With transition-state theory on HSE06-D3(BJ)//r2SCAN+rVV10, we obtain for the ligand transfer F* + SiCl4 → Cl* + SiFCl3, which hands Cl to a top Hf atom (originally bonded to 5 F and 1 O) on amorphous HfO2 surface with an F coverage of 6.7 nm⁻² (cell area 1.19 nm²) (remark: r2SCAN+rVV10 missed its lab check on barriers; one patch of a glass that a learned potential made; the surface is metastable, as it has a lower form) a log10 of the rate of passing over the activation barrier in s⁻¹ per available site, gas reactant at 1 Torr, 150 °C of -1.8, a log10 of the rate of passing over the activation barrier in s⁻¹ per available site, gas reactant at 1 Torr, 250 °C of -1.4, a log10 of the rate of passing over the activation barrier in s⁻¹ per available site, gas reactant at 1 Torr, 350 °C of -1.0, a log10 of the rate coefficient in s⁻¹ for crossing the activation barrier from the adsorbed state, 150 °C of 1.3, a log10 of the rate coefficient in s⁻¹ for crossing the activation barrier from the adsorbed state, 250 °C of 3.3 and a log10 of the rate coefficient in s⁻¹ for crossing the activation barrier from the adsorbed state, 350 °C of 4.6.
Calculations on the reaction SiH4(g) → SiH3* + H* (dissociative adsorption) at the two atoms of one dimer (bare Si and bare Si) on otherwise Cl-covered Si(001)-2×1 (2.36 nm² cell) with transition-state theory on r2SCAN+rVV10 (remark: this method missed its lab check on barriers) yield a log10 of the gas-surface reaction rate in s⁻¹ per free site at a reactant gas pressure of 1 Torr and 400 °C of 4.6, a log10 of the gas-surface reaction rate in s⁻¹ per free site at a reactant gas pressure of 1 Torr and 600 °C of 4.2, a log10 of the gas-surface reaction rate in s⁻¹ per free site at a reactant gas pressure of 1 Torr and 800 °C of 4.0, a log10 of the gas-surface reaction rate in s⁻¹ per free site at a reactant gas pressure of 1 Torr and 1000 °C of 3.9, a lg(k/s⁻¹), adsorbed state → TS, at 400 °C of 10.7 and a lg(k/s⁻¹), adsorbed state → TS, at 600 °C of 11.1.
With transition-state theory on HSE06-D3(BJ)//r2SCAN+rVV10 with a ωB97M-V cluster correction, we obtain for the etch step (*N)2(*NH)SnF + HF(g) → (*N)2SnF2···*NH2 (HF adding across the Sn-N back bond (to *NH); Sn in place of the reacting Si atom) on (0001) face of beta-Si3N4 carrying 6.0 NH2 and 6.0 NH groups per square nanometer (in-plane cell area of 1.50 nm²) (remark: r2SCAN+rVV10 missed its lab check on barriers; the saddle may be that of another motion) a log₁₀[r(1 Torr, 250 °C)/s⁻¹] for reaction from the gas phase (r per free site) of 1.3, a log₁₀[r(1 Torr, 600 °C)/s⁻¹] for reaction from the gas phase (r per free site) of 1.6, a log₁₀[k(25 °C)/s⁻¹] for reaction from the adsorbed complex of -1.5, a log₁₀[k(250 °C)/s⁻¹] for reaction from the adsorbed complex of 4.4 and a log₁₀[k(600 °C)/s⁻¹] for reaction from the adsorbed complex of 7.5.
With transition-state theory on RPBE//r2SCAN+rVV10, we obtain for the reaction SiH4(g) → SiH3* + H* (dissociative adsorption; SiH3 goes to the Ga adatom and H to the N rest atom) at an adatom and the nearest rest atom (bare Ga and bare N) on bare GaN(000-1)-2×2 surface with Ga adatoms (surface supercell of 1.05 nm²) (remark: r2SCAN+rVV10 missed its lab check on barriers; a lower path may exist) a log10 of the gas-surface reaction rate in s⁻¹ per free site at a reactant gas pressure of 1 Torr and 700 °C of 1.7, a log10 of the gas-surface reaction rate in s⁻¹ per free site at a reactant gas pressure of 1 Torr and 900 °C of 2.0 and a log10 of the gas-surface reaction rate in s⁻¹ per free site at a reactant gas pressure of 1 Torr and 1100 °C of 2.3.
With transition-state theory on r2SCAN+rVV10, we obtain for the etch step H2O2(g) → H2O (near the surface, with no covalent bond to it) + O (on the site's own Si and its neighbour Ge), with the surface's Si-Ge (the named bond) parted (the first reaction of H2O2 near the Si-Ge dimer bond of (*Ge)(*GeH)(*Si)SiH) on Si0.5Ge0.5(100)-(2×1), with one H on each dimer atom (at a site where one Si atom starts bonded to H at 1.49, Si at 2.36, Ge at 2.40, Ge at 2.45 Å, 1.22 nm² cell) (remark: this method missed its lab check on barriers; another bond may react more easily; one random arrangement of the alloy) a log10 of the rate of passing over the activation barrier in s⁻¹ per available site, gas reactant at 1 Torr, 25 °C of -5.6, a log10 of the rate of passing over the activation barrier in s⁻¹ per available site, gas reactant at 1 Torr, 250 °C of -2.2, a log10 of the rate of passing over the activation barrier in s⁻¹ per available site, gas reactant at 1 Torr, 600 °C of -0.1, a log10 of the rate coefficient in s⁻¹ for crossing the activation barrier from the adsorbed state, 25 °C of 0.4, a log10 of the rate coefficient in s⁻¹ for crossing the activation barrier from the adsorbed state, 250 °C of 5.3 and a log10 of the rate coefficient in s⁻¹ for crossing the activation barrier from the adsorbed state, 600 °C of 7.9.
With transition-state theory on HSE06-D3(BJ)//r2SCAN+rVV10, we obtain for the etch step (*O)3SiF + HCl(g) → (*O)2SiClF + *OH (HCl breaking the Si-O back bond) on OH-terminated a-SiO2, 4.1 OH/nm² (site with one Si atom initially bonded to one F (1.58 Å) and three O (1.60, 1.61, 1.63 Å), 1.45 nm² surface cell) (remark: r2SCAN+rVV10 missed its lab check on barriers; one patch of a glass that a learned potential made; one site of one small amorphous model; the reference surface relaxed to a lower form; the surface is metastable, as it has a lower form) a log10 of the rate of passing over the activation barrier in s⁻¹ per available site, gas reactant at 1 Torr, 25 °C of -15.7, a log10 of the rate of passing over the activation barrier in s⁻¹ per available site, gas reactant at 1 Torr, 250 °C of -8.1, a log10 of the rate of passing over the activation barrier in s⁻¹ per available site, gas reactant at 1 Torr, 600 °C of -3.9, a log10 of the rate coefficient in s⁻¹ for crossing the activation barrier from the adsorbed state, 25 °C of -10.6, a log10 of the rate coefficient in s⁻¹ for crossing the activation barrier from the adsorbed state, 250 °C of -0.9 and a log10 of the rate coefficient in s⁻¹ for crossing the activation barrier from the adsorbed state, 600 °C of 4.3.
Calculations on the reaction SiH4(g) + H* → SiH3* + H2(g) (exchange with a surface group; the molecule's H atom bonds to the surface group's H atom, and the rest of the molecule stays on the surface) at a surface N atom on AlN (000-1) face covered with adsorbed hydrogen (75% H coverage of the top-layer atoms, lateral cell area 1.00 nm²) with transition-state theory on r2SCAN+rVV10 (remark: not checked against measurements) yield a log10 of the gas-surface reaction rate in s⁻¹ per free site at a reactant gas pressure of 1 Torr and 1100 °C of 1.3, a log10 of the gas-surface reaction rate in s⁻¹ per free site at a reactant gas pressure of 1 Torr and 1350 °C of 1.6 and a log10 of the gas-surface reaction rate in s⁻¹ per free site at a reactant gas pressure of 1 Torr and 1600 °C of 1.8.
With transition-state theory on RPBE//r2SCAN+rVV10, we obtain for the etch step *PH + HI(g) → I (on 1 P) + *PH-H (HI splitting its H-I bond) on InP(100)-(2×2), ending in P dimers with one H each (cell area 1.39 nm²) (remark: not checked against measurements; a lower path may exist) a log10 of the rate of passing over the activation barrier in s⁻¹ per available site, gas reactant at 1 Torr, 25 °C of -11.6, a log10 of the rate of passing over the activation barrier in s⁻¹ per available site, gas reactant at 1 Torr, 250 °C of -5.5 and a log10 of the rate of passing over the activation barrier in s⁻¹ per available site, gas reactant at 1 Torr, 600 °C of -2.2.
With transition-state theory on RPBE//r2SCAN+rVV10, we obtain for the etch step (*NH)2(*O)SiF + HF(g) → (*NH)2SiF2 + *OH (HF breaking the Si-O back bond) on amorphous Si2N2O surface with 1.7 NH2/nm², 3.4 OH/nm² and 3.4 NH/nm² (1.18 nm² cell, at the silicon atom that initially has bonds of 1.59 Å to fluorine, 1.64 Å to oxygen and 1.69 and 1.71 Å to nitrogen and loses the 1.64 Å bond) (remark: r2SCAN+rVV10 missed its lab check on barriers; its edge-sharing tetrahedra may be unusually reactive; one patch of a glass that a learned potential made; one site of one small amorphous model; the surface is metastable, as it has a lower form) a log₁₀[r(1 Torr, 25 °C)/s⁻¹] for reaction from the gas phase (r per free site) of -20.8, a log₁₀[r(1 Torr, 250 °C)/s⁻¹] for reaction from the gas phase (r per free site) of -10.8 and a log₁₀[r(1 Torr, 600 °C)/s⁻¹] for reaction from the gas phase (r per free site) of -5.4.
With transition-state theory on HSE06-D3(BJ)//r2SCAN+rVV10, we obtain for the reaction SiH2Cl2(g) → SiHCl2* + H* (dissociative adsorption) at two bonded surface atoms (bare Ge and bare Ge) on otherwise H-terminated Ge(110) (surface supercell of 1.36 nm²) (remark: r2SCAN+rVV10 missed its lab check on barriers) a log10 of the gas-surface reaction rate in s⁻¹ per free site at a reactant gas pressure of 1 Torr and 300 °C of -1.5, a log10 of the gas-surface reaction rate in s⁻¹ per free site at a reactant gas pressure of 1 Torr and 400 °C of -1.1, a log10 of the gas-surface reaction rate in s⁻¹ per free site at a reactant gas pressure of 1 Torr and 500 °C of -0.8, a lg(k/s⁻¹), adsorbed state → TS, at 300 °C of 4.9, a lg(k/s⁻¹), adsorbed state → TS, at 400 °C of 5.8 and a lg(k/s⁻¹), adsorbed state → TS, at 500 °C of 6.6.
With transition-state theory on r2SCAN+rVV10, we obtain for the reaction SiH2Cl2 → SiH2Cl* + Cl* (dissociative adsorption) on bare Cu(111) (0.88 nm² cell) (remark: this method missed its lab check on barriers) a log10 of the gas-surface reaction rate in s⁻¹ per free site at a reactant gas pressure of 1 Torr and 300 °C of 4.4, a log10 of the gas-surface reaction rate in s⁻¹ per free site at a reactant gas pressure of 1 Torr and 400 °C of 4.0, a lg(k/s⁻¹), adsorbed state → TS, at 100 °C of 6.7, a lg(k/s⁻¹), adsorbed state → TS, at 200 °C of 8.0, a lg(k/s⁻¹), adsorbed state → TS, at 300 °C of 8.8 and a lg(k/s⁻¹), adsorbed state → TS, at 400 °C of 9.4.
Calculations on the reaction SiH2Cl2(g) → SiHCl2* + H* (dissociative adsorption; SiHCl2 goes to the Ge atom and H to the Si atom) at the two atoms of one dimer (bare Si and bare Ge) on clean Si0.75Ge0.25(001)-2×1, strained to the lattice of Si (−1.0%) (2.36 nm² cell) with transition-state theory on RPBE//r2SCAN+rVV10 (remark: r2SCAN+rVV10 missed its lab check on barriers; one random arrangement of the alloy) yield a log10 of the gas-surface reaction rate in s⁻¹ per free site at a reactant gas pressure of 1 Torr and 400 °C of -4.0, a log10 of the gas-surface reaction rate in s⁻¹ per free site at a reactant gas pressure of 1 Torr and 600 °C of -2.7, a log10 of the gas-surface reaction rate in s⁻¹ per free site at a reactant gas pressure of 1 Torr and 800 °C of -1.8 and a log10 of the gas-surface reaction rate in s⁻¹ per free site at a reactant gas pressure of 1 Torr and 1000 °C of -1.2.
Calculations on the reaction SiH3CH3(g) → SiH2CH3* + H* (dissociative adsorption) at the two atoms of one dimer (bare Si and bare Si) on clean Si(001)-2×1, with one Ga atom in the nearest like top site that isn't bonded to the site (2.36 nm² cell) with transition-state theory on r2SCAN+rVV10 (remark: this method missed its lab check on barriers) yield a log10 of the gas-surface reaction rate in s⁻¹ per free site at a reactant gas pressure of 1 Torr and 400 °C of 3.1, a log10 of the gas-surface reaction rate in s⁻¹ per free site at a reactant gas pressure of 1 Torr and 600 °C of 2.8, a log10 of the gas-surface reaction rate in s⁻¹ per free site at a reactant gas pressure of 1 Torr and 800 °C of 2.7, a log10 of the gas-surface reaction rate in s⁻¹ per free site at a reactant gas pressure of 1 Torr and 1000 °C of 2.6, a lg(k/s⁻¹), adsorbed state → TS, at 400 °C of 10.2 and a lg(k/s⁻¹), adsorbed state → TS, at 600 °C of 10.6.